Crystal; Symmetry; System; Theory; Remark; Result
ordered Mg0.5Hg0.5Te; Pmc2_1, no. 26; -; r2SCAN+rVV10; -; "hydrogenic donor binding energy 11.2 meV; effective Bohr radius of a hydrogenic donor 52.0 angstrom; static relative permittivity ε_r screening a point charge 12.4"
NaHf3Zr6Al6C12Bi2; R-3m, no. 166; -; r²SCAN; -; energy relative to competing phases 29 meV atom⁻¹
W3ReGa; P4/nmm, no. 129; -; r²SCAN; -; "rigidity modulus 161 GPa; tensile modulus 407 GPa"
CoReN2; Pmm2; -; r²SCAN; the magnetic order is undecided; magnetic moment per atom 0.5 μB/atom
Cs2TeF4; P4/mmm; (100) surface; r2SCAN+rVV10; may be polar; surface energy per unit area 0.6 J/m²
Mn16Ni3ZnBi8; P422, no. 89; -; r²SCAN; -; "largest local moment 3.93 μB; saturation magnetic polarisation J_s 1.39 T; modulus of the electron spin polarization P(E_F) 48 %; E(lowest non-FM order) − E(FM) 51 meV per magnetic atom"
Rh3Pt4As10P4; P2_1/c, no. 14; -; r²SCAN; -; "mass per unit volume 9.07 g/cc; energy relative to competing phases 42 meV atom⁻¹; cohesive energy (E_coh) 4.46 eV/atom; N(E_F) 0.20 per eV per atom"
W2MoAu2Si5; P4/nmm, no. 129; -; r²SCAN; -; ΔH_f -0.2 eV/atom
α-diplatinum silicide; -; slab: large; r²SCAN; -; energy of sulfur adsorption with the regularized-restored SCAN (r²SCAN) functional -0.56 eV
Rb6W2O9; I4/m, no. 87; -; r²SCAN; -; magnetic moment per atom 0.0 μB/atom
rock-salt magnesium sulphide; -; atoms: as cut; DD-RSH-CAM; -; calculated DD-RSH-CAM band gap 4.45 eV
YZr2N5; P4/mmm, no. 123; -; r²SCAN; -; "rigidity modulus 70 GPa; tensile modulus 185 GPa"
Mn2Ti3SnO12; P2_1, no. 4; -; r2SCAN+U; the magnetic order is undecided; magnetic moment per atom 0.3 μB/atom
LiMgCd2ZnInS6; P2/m, no. 10; -; r2SCAN+rVV10; -; ΔH_f -1.0 eV/atom
Co8OsO4(SO4)7; Pm, no. 6; -; r2SCAN+U; -; incompressibility 69 GPa
NiPdCuIn; Pmmm, no. 47; -; r²SCAN; -; volume per atom 14 Å³ per atom
MgSbF5; P2_1/c, no. 14; -; r²SCAN; -; magnetic moment per atom 0.0 μB/atom
Rb2Ba4O5; P-3m1, no. 164; -; r2SCAN+rVV10; -; volume per atom 22 Å³ per atom
LaTmO2Te; I4mm; -; r²SCAN; -; volume per atom 20 Å³ per atom
In8Te(01-13) slab; P-3m1, no. 164; -; r2SCAN+rVV10; -; work function Φ 4.2 eV
Al2TeO6; Pnma; -; r²SCAN; -; "rigidity modulus 133 GPa; tensile modulus 327 GPa"
MgBe3Te4; I-42m, no. 121; -; HSE06 with spin-orbit coupling where it matters, at 300 K; -; density of states effective mass of holes calculated with the HSE06 hybrid functional 0.52 mₑ
cesium ditungstate (Cs2W2O7); P2_12_12, no. 18; -; r2SCAN+U+rVV10; -; ΔH_f -2.3 eV/atom
Th3P4-type hafnium(IV) nitride; -; neutral N vacancy (VN), nitrogen-rich environment; r²SCAN; -; formation energy E_f 3.2 eV